First-principles data

According to DFT (PBEsol), Cs2KTbCl6 in P4/mmm, tetragonal (P4/mmm order with 67% unlike pairs) has a net magnetic moment μ of 0.60 μB per atom.